Simulation summary

| Compound | Symmetry | Method | Reflectance (450 nm) [%] | Reflectance (550 nm) [%] | Reflectance (633 nm) [%] | Reflectance (650 nm) [%] |
|---|---|---|---|---|---|---|
| NdNi2In | Pmma | r²SCAN | 54 | 55 | 54 | 55 |